DFT results

Formula	Space group	Functional	Volume [Å³ per atom]
OsRuSi4	Cmce, no. 64	r2SCAN meta-GGA	14.0
In2N4SnZn	Pmn21, no. 31	HSE06 hybrid DFT	14.4
O32Ti13W2	Pmm2, no. 25	r2SCAN+U	10.8
AlMo4N6	P-31m, no. 162	r2SCAN meta-GGA	10.0
Be8BiPbSi8Zr9	P3m1, no. 156	r2SCAN meta-GGA	16.0
O8V7	I-42m, no. 121	r2SCAN meta-GGA	9.9
Au3CuTa8	Pmmm, no. 47	r2SCAN meta-GGA	17.2
C3Hf4Pb2	P-3m1, no. 164	r2SCAN meta-GGA	17.7
Ca3Al4O9	Cmm2	HSE06 hybrid DFT	12.6
La16CuNi7O32	P-1	r2SCAN+U	13.7
O12Sc4Sn3	P-1, no. 2	r2SCAN meta-GGA	11.6
BaLa2Ni3Sn6	Cmcm, no. 63	r2SCAN meta-GGA	24.4